Crystal; Symmetry; Case; measured; Method; Remark; Result
orthorhombic NiFe(100) surface; Pmmn; 5.0 Å film; -; r²SCAN; -; workfunction 4.16 eV
rhombohedral Na2TaNbS6; R3; -; -; optB88-vdW; doubtful; me* 0.47 m0
fcc Co(001) surface; -; 5.3 Å film; -; PBE; -; magnetization M 1.82 μ_B/atom
rhombohedral Rb2O6IBr; R3m; substitutional nitrogen on the oxygen site (next to 1 I), 4.17% N; -; r²SCAN+D3(BJ); -; "net spin magnetization integrated over the cell 1 μB; largest local magnetic moment (spin contribution) 0.629 μB"
rhombohedral Al2TeSe; R3m; two-dimensional structure, 2 layers; -; r²SCAN+D3(BJ); -; calculated bandgap energy 1.72 eV
hexagonal SiGe; P6_3mc; -; Si0.5Ge0.5 (alloy, amorphous): optical gap 1.45 eV (film, hydrogenated a-Si,Ge:H, about 50 at.% Ge, glow discharge, Tauc plot); AM05; -; "calculated widest DOS gap near the Fermi level EF 0.290 eV; calculated gap between the highest occupied and lowest unoccupied levels 0.290 eV"
tetragonal AgBiOTe(100) surface; P4/nmm; 4.1 Å film; -; PBEsol; -; "mean nearest-neighbor separation 2.406 Å; extent of the slab's atomic coordinates along the surface normal 2.395 Å; minimum interatomic distance 2.102 Å"
orthorhombic HfTa2C3(001) surface; Immm; 14.4 Å film; -; PBEsol; -; workfunction 4.31 eV